DFT results

r2SCAN+U+rVV10 predicts that Cl₅I₂Mn₂Rb₃ (I4/mmm) has an electron density of states mass of 3.2 m_e, an effective density of conduction states at 300 K of 1.5e+20 per cm³, a distance to the next conduction band of its spin of 0.00 eV, a hole mass of 3.4 m_e, a hole density of states mass of 4.9 m_e and an effective density of valence states at 300 K of 2.7e+20 per cm³. r2SCAN+rVV10 gives YInSe2 (R3m) an energy of formation of -1.5 eV/atom. r2SCAN predicts that MgHfPt (Pnma) has a nearest neighbours (Hf–Pt) of 2.63 Å and a nearest neighbours (Mg–Pt) of 2.80 Å. r2SCAN gives Y5Fe2Zn (I4/mcm) a states at the Fermi level of 0.76 per eV per atom. r2SCAN+rVV10 shifted to the HSE06 gap gives AgCl₄Sb (C2/c) a refractive index at 589 nm (along b) of 2.09, a refractive index at 589 nm (at 3° from a) of 2.18 and a refractive index at 589 nm (nearly perpendicular to the ab plane) of 2.47. r2SCAN predicts that Ag₆ZnAl₂ intermetallic (C2/c) has a nearest neighbours (Ag–Zn) of 2.66 Å and a nearest neighbours (Ag–Al) of 2.70 Å. HSE06 predicts that the thallium lutetium manganese selenide TlLuMnSe₃ (Cmcm) has a calculated least direct gap of 2.60 eV and a calculated band gap with spin-orbit coupling of 2.35 eV. r2SCAN predicts that the nickel ruthenium germanide NiRuGe₄ (I4/mcm) has a mean Bader basin volume (Ni) of 12.0 Å³, a mean Bader basin volume (Ru) of 15.9 Å³ and a mean Bader basin volume (Ge) of 15.6 Å³. r2SCAN gives Cu14GeSi (Amm2) an electrons per atom (filled shells, Cu 3d) of 9.8, a band centre from the Fermi level (filled shells, Cu 3d) of -3.18 eV, an electrons per atom (filled shells, Ge 4s) of 1.5, a band centre from the Fermi level (filled shells, Ge 4s) of -9.27 eV, an electrons per atom (filled shells, Ge 4p) of 3.3 and a band centre from the Fermi level (filled shells, Ge 4p) of -4.97 eV. r2SCAN+rVV10 gives Ba₂Se₂SiTe₂ (P2₁/m) a gap slope with pressure of -50.6 meV/GPa, a calculated gap slope with log volume of 1.53 eV, a calculated least direct gap slope with log volume of 0.85 eV and a hydrostatic bulk modulus of 30.2 GPa. r2SCAN gives Sc12C5S (C2/m) an electrons per atom (filled shells, Sc 3d) of 1.7, a band centre from the Fermi level (filled shells, Sc 3d) of -1.95 eV, an electrons per atom (filled shells, C 2p) of 3.5, a band centre from the Fermi level (filled shells, C 2p) of -2.44 eV, an electrons per atom (filled shells, S 3p) of 4.7 and a band centre from the Fermi level (filled shells, S 3p) of -5.40 eV. r2SCAN shifted to the HSE06 gap predicts that the calcium zinc tungsten oxide Ca₂ZnWO₆ (C2/m) has a refractive index at 589 nm (along b) of 2.13, a refractive index at 589 nm (at 27° from a) of 2.15 and a refractive index at 589 nm (at 62° from c) of 2.16.